Simulation summary

When pentakis(dimethylamido)tantalum adsorbed on bare Cu(111) slab (in-plane cell area 0.88 nm²) is calculated with transition-state theory on optB88-vdW//r2SCAN+rVV10 (remark: not checked against measurements; crowded by its periodic images), the activation energy for molecular desorption from the Arrhenius equation at 250 °C is 1.31 eV, the log10(k$_{des}$/s⁻¹) for molecular desorption at 150 °C is 2.6, the log10(k$_{des}$/s⁻¹) for molecular desorption at 250 °C is 5.6, the log10(k$_{des}$/s⁻¹) for molecular desorption at 350 °C is 7.6 and the log10(k$_{des}$/s⁻¹) for molecular desorption at 450 °C is 9.1.
When (diisopropylamino)silane adsorbed on bare Ru(0001) slab (in-plane cell area 1.01 nm²) is calculated with transition-state theory on rev-vdW-DF2//r2SCAN+rVV10 (remark: this method missed its lab check on desorption; a lower, reacted state exists), the activation energy for molecular desorption from the Arrhenius equation at 250 °C is 0.82 eV, the log10(k$_{des}$/s⁻¹) for molecular desorption at 150 °C is 8.2, the log10(k$_{des}$/s⁻¹) for molecular desorption at 250 °C is 10.1, the log10(k$_{des}$/s⁻¹) for molecular desorption at 350 °C is 11.4 and the log10(k$_{des}$/s⁻¹) for molecular desorption at 450 °C is 12.2.
When 1,2-ethanedithiol adsorbed on a-Al$_2$O$_3$ (7.2 OH/nm²) (in-plane cell area 1.11 nm²) is calculated with transition-state theory on ωB97M-V//r2SCAN+rVV10 (remark: not checked against measurements; one patch of a glass that a learned potential made; the slab has a lower form), the activation energy for molecular desorption from the Arrhenius equation at 250 °C is 0.87 eV, the log10(k$_{des}$/s⁻¹) for molecular desorption at 150 °C is 7.7, the log10(k$_{des}$/s⁻¹) for molecular desorption at 250 °C is 9.7, the log10(k$_{des}$/s⁻¹) for molecular desorption at 350 °C is 11.0 and the log10(k$_{des}$/s⁻¹) for molecular desorption at 450 °C is 12.0.
When dichlorobis(cyclopentadienyl)hafnium adsorbed on a full inhibitor layer of acetylacetone (enol) (bound by Hacac + OH* → C5H7O2* + H2O; 3.3 per nm²) on a-HfO$_2$ (6.7 OH/nm²) (in-plane cell area 1.19 nm²) is calculated with transition-state theory on ωB97M-V//r2SCAN+rVV10 (remark: not checked against measurements; one patch of a glass that a learned potential made; with estimated vibrations), the activation energy for molecular desorption from the Arrhenius equation at 250 °C is 0.70 eV, the log10(k$_{des}$/s⁻¹) for molecular desorption at 150 °C is 9.2, the log10(k$_{des}$/s⁻¹) for molecular desorption at 250 °C is 10.9 and the log10(k$_{des}$/s⁻¹) for molecular desorption at 350 °C is 11.9.
We ran transition-state theory on ωB97M-V//r2SCAN+rVV10 on SiH4 adsorbed on amorphous Si$_3$N$_4$ with 4.3×10¹⁴ cm⁻² NH$_2$ and 4.3×10¹⁴ cm⁻² NH (in-plane cell area 1.16 nm²) (remark: not checked against measurements; one patch of a glass that a learned potential made; the slab has a lower form) and found that its activation energy for molecular desorption from the Arrhenius equation at 250 °C is 0.31 eV, its log10(k$_{des}$/s⁻¹) for molecular desorption at 150 °C is 11.0, its log10(k$_{des}$/s⁻¹) for molecular desorption at 250 °C is 11.7, its log10(k$_{des}$/s⁻¹) for molecular desorption at 350 °C is 12.2 and its log10(k$_{des}$/s⁻¹) for molecular desorption at 450 °C is 12.5.
We ran transition-state theory on optB88-vdW//r2SCAN+rVV10 on MoOF4 adsorbed on a full inhibitor layer of aniline (bound by aniline → C6H6N* + ½ H2; 2.0 per nm²) on bare W(110) (1.48 nm² cell) (remark: not checked against measurements; with estimated vibrations) and found that its activation energy for molecular desorption from the Arrhenius equation at 400 °C is 3.93 eV, its log10(k$_{des}$/s⁻¹) for molecular desorption at 250 °C is -19.3, its log10(k$_{des}$/s⁻¹) for molecular desorption at 400 °C is -10.9 and its log10(k$_{des}$/s⁻¹) for molecular desorption at 550 °C is -5.5.
We ran transition-state theory on rev-vdW-DF2//r2SCAN+rVV10 on Mo(CO)6 adsorbed on bare Mo(110) slab (in-plane cell area 1.12 nm²) (remark: this method missed its lab check on desorption; the adsorbed molecule has a nearly broken bond) and found that its activation energy for molecular desorption from the Arrhenius equation at 250 °C is 4.81 eV, its log10(k$_{des}$/s⁻¹) for molecular desorption at 150 °C is -37.4, its log10(k$_{des}$/s⁻¹) for molecular desorption at 250 °C is -26.4, its log10(k$_{des}$/s⁻¹) for molecular desorption at 350 °C is -19.0 and its log10(k$_{des}$/s⁻¹) for molecular desorption at 450 °C is -13.6.
When bis(ethylcyclopentadienyl)ruthenium adsorbed on a full inhibitor layer of hexanethiol (bound by HexSH → C6H13S* + ½ H2; 5.6 per nm²), less one molecule per cell, on bare TiN(100) (1.78 nm² cell) is calculated with transition-state theory on r2SCAN+rVV10 (remark: not checked against measurements; with estimated vibrations), the activation energy for molecular desorption from the Arrhenius equation at 250 °C is 0.60 eV, the log10 of the pre-exponential factor for molecular desorption in s⁻¹ at 250 °C is 18.2, the log10(k$_{des}$/s⁻¹) for molecular desorption at 150 °C is 11.1 and the log10(k$_{des}$/s⁻¹) for molecular desorption at 250 °C is 12.5.
We ran transition-state theory on optB88-vdW//r2SCAN+rVV10 on tricarbonyl(trimethylenemethane)ruthenium adsorbed on a full inhibitor layer of (3-aminopropyl)triethoxysilane (bound by APTES + H* → SiC7H18NO2* + C2H6O; 1.4 per nm²), less one molecule per cell, on a-SiO$_2$ (4.1 OH/nm²) (in-plane cell area 1.45 nm²) (remark: not checked against measurements; one patch of a glass that a learned potential made; the slab has a lower form; with estimated vibrations) and found that its activation energy for molecular desorption from the Arrhenius equation at 250 °C is 0.87 eV, its log10(k$_{des}$/s⁻¹) for molecular desorption at 150 °C is 7.2, its log10(k$_{des}$/s⁻¹) for molecular desorption at 250 °C is 9.2 and its log10(k$_{des}$/s⁻¹) for molecular desorption at 350 °C is 10.5.
When tetrakis(dimethylamido)hafnium adsorbed on a full inhibitor layer of aniline (bound by aniline + OH* → C6H6N* + H2O; 3.9 per nm²) on a-Ta$_2$O$_5$ (4.7 OH/nm²) (in-plane cell area 1.27 nm²) is calculated with transition-state theory on ωB97M-V//r2SCAN+rVV10 (remark: not checked against measurements; one patch of a glass that a learned potential made; the slab has a lower form; with estimated vibrations), the activation energy for molecular desorption from the Arrhenius equation at 250 °C is 0.76 eV, the log10(k$_{des}$/s⁻¹) for molecular desorption at 150 °C is 10.0, the log10(k$_{des}$/s⁻¹) for molecular desorption at 250 °C is 11.8 and the log10(k$_{des}$/s⁻¹) for molecular desorption at 350 °C is 13.0.
We ran transition-state theory on optB88-vdW//r2SCAN+rVV10 on H2O adsorbed on a full inhibitor layer of aniline (bound by aniline + OH* → C6H6N* + H2O; 2.7 per nm²) on amorphous TiO2 with 4.1 OH per nm² (1.46 nm² cell) (remark: r2SCAN+rVV10 missed its lab check on layers' densities and losses; one patch of a glass that a learned potential made) and found that its activation energy for molecular desorption from the Arrhenius equation at 250 °C is 0.58 eV, its log10(k$_{des}$/s⁻¹) for molecular desorption at 150 °C is 9.2, its log10(k$_{des}$/s⁻¹) for molecular desorption at 250 °C is 10.6, its log10(k$_{des}$/s⁻¹) for molecular desorption at 350 °C is 11.5 and its log10(k$_{des}$/s⁻¹) for molecular desorption at 450 °C is 12.1.
We ran transition-state theory on r2SCAN+rVV10 on HfCl4 adsorbed on a full inhibitor layer of aniline (bound by aniline + OH* → C6H6N* + H2O; 2.3 per nm²) on hydroxylated m-ZrO$_2$($\bar{1}$11) with 4.5 × 10¹⁴ bridging OH/cm² (in-plane cell area 1.33 nm²) (remark: not checked against measurements; with estimated vibrations) and found that its activation energy for molecular desorption from the Arrhenius equation at 250 °C is 1.47 eV, its log10 of the pre-exponential factor for molecular desorption in s⁻¹ at 250 °C is 17.3, its log10(k$_{des}$/s⁻¹) for molecular desorption at 150 °C is -0.3, its log10(k$_{des}$/s⁻¹) for molecular desorption at 250 °C is 3.1 and its log10(k$_{des}$/s⁻¹) for molecular desorption at 350 °C is 5.4.
We ran transition-state theory on optB88-vdW//r2SCAN+rVV10 on SiCl4 adsorbed on unpassivated, adsorbate-free p(2x2) Si(100) with asymmetric surface dimers (in-plane cell area 1.18 nm²) (remark: not checked against measurements) and found that its activation energy for molecular desorption from the Arrhenius equation at 250 °C is 0.43 eV, its log10(k$_{des}$/s⁻¹) for molecular desorption at 150 °C is 10.4, its log10(k$_{des}$/s⁻¹) for molecular desorption at 250 °C is 11.4, its log10(k$_{des}$/s⁻¹) for molecular desorption at 350 °C is 12.1 and its log10(k$_{des}$/s⁻¹) for molecular desorption at 450 °C is 12.5.